Calculated properties

formula; symmetry; system; theory; remark; result
amorphous Al₂O₃ with a surface OH density of 7.2 nm⁻²; -; "band of the bend of OH bonded to two Al (the 4th highest in wavenumber of 6 such; one mode per cell), A_cell = 1.1 nm²"; PBEsol; "not checked against measurements; one small patch, and a learned potential made the glass; rough, from few k-points"; absolute IR intensity A per cell (E ∥ surface, both directions summed) 110 km/mol
the gas-phase dissociation WHF2 → WF2 + H; -; -; PBE0-D3(BJ)//ωB97X-D3(BJ); "not checked against measurements; a ground state's spin is unsure"; bond dissociation energy at 0 K 2.72 eV
amorphous In-Zn mixed oxide with a molar In-to-Zn ratio of 5:1; -; "In atom (bonded to 6 O; 2.55 Å from the defect) at interstitial H (charge -1; as a hydroxyl; nearest metals Zn at 2.1 Å, In at 2.5 Å, In at 2.5 Å, In at 2.6 Å and In at 3.2 Å)"; r2SCAN; "not checked against measurements; a learned potential made the glass; it may ionize in a larger cell; metals trap two of the electrons, and in HSE06 such forms are almost never as stable as charge +1; without the cell's charged background, about 0.2 eV higher per unit of positive charge; with the core hole its sign may differ"; "initial-state chemical shift of the In 1s binding energy from its mean in the defect-free film -0.08 eV; initial-state In 1s core-level binding energy shift relative to the same atom in the defect-free structure 0.05 eV"
SnF₄ (bulk); I4/mmm; etch reaction SnF4(s) + 4 CH4(g) → Sn(CH3)4(g) + 4 HF(g); rev-vdW-DF2//r2SCAN+rVV10; only r2SCAN+rVV10 has a lab check's verdict; overall reaction energy per atom removed 4.49 eV
underdense amorphous InGaZnO₄ of density 5.53 g/cm³; -; Zn atom (bonded to 4 O at 1.94 to 2.09 Å), defect-free, melt-quenched sample 3; r2SCAN with semicore states; "such values missed their lab check; a learned potential made the glass"; ⁶⁷Zn quadrupole coupling C_Q (eQV_zz/h) 21.2 MHz
bare tungsten(110); -; hexamethyldisilazane adsorbed, slab cell with a surface area of 1.13 nm²; transition-state theory on r2SCAN+rVV10; -; "Arrhenius activation energy Ea,des for desorption of the intact molecule, T = 250 °C 1.00 eV; base-10 logarithm of the Arrhenius A factor for non-dissociative desorption in s⁻¹ at 250 °C 19.5; log10 of the molecular desorption rate constant in s⁻¹ at 150 °C 7.5; log10 of the molecular desorption rate constant in s⁻¹ at 250 °C 9.8; log10 of the molecular desorption rate constant in s⁻¹ at 350 °C 11.4; log10 of the molecular desorption rate constant in s⁻¹ at 450 °C 12.5"
single Al-for-Si substitution in the surface plane of TiSi(210) with mixed Si/Ti termination; -; axes b < c < a; RPBE on rescaled rev-vdW-DF2 geometries; the same calculation in rev-vdW-DF2 missed its lab check on pure metals; "substitution energy of Al for Si relative to bulk Al and bulk Si 1.06 eV; segregation energy relative to the equivalent site 5.0 Å below the surface (negative if this site is favored) 0.17 eV"
IrAl; Pm-3m; interstitial S, most stable site, S next to 2 Al and 3 Ir; r2SCAN; "the real crystal is probably full of vacancies, unlike this ideal one; rough, from a coarse k-mesh"; V_rel 25.3 Å3
pristine Mo(110) compared to a-SiO₂ with a surface OH density of 4.1 per nm²; -; "initial uptake of Mo(CO)6 after the inhibitor butylamine (100 Pa; a full layer wherever it stays), precursor pressure of 10 Pa"; transition-state theory on rev-vdW-DF2//r2SCAN+rVV10 (no better than guessing on published processes); "this method missed its lab check on sticking probabilities; first steps on ideal surfaces, not a film's selectivity; one patch of a glass that a learned potential made; the slab has a lower form; this approach missed its lab check on selectivity"; log10 of the ratio of the uptake rate on Mo(110) to that on SiO₂ at 150 °C -35.5
gaseous 1,2,4,5-C6H2F4; -; name: 1,2,4,5-tetrafluorobenzene; ωB97M-V//ωB97X-D3(BJ); the ion is at best metastable; adiabatic electron affinity (EA_a) -0.21 eV
Si3Ge (P-4m2) with As on 1.56% of the Ge sites (1.9×10²⁰ cm⁻³); -; ordered alloy, periodic array of neutral dopants, at the undoped r2SCAN lattice; r2SCAN; not checked against measurements; shift of the Fermi level relative to the conduction band edge due to spin-orbit coupling (rigid-band undoped host, same electron count) 0.000 eV
MoI₂ adsorbate on Mo(111); -; -; rev-vdW-DF2; this method missed its lab check; formation energy (reference species: Mo(s), HI(g), H₂(g)) -4.99 eV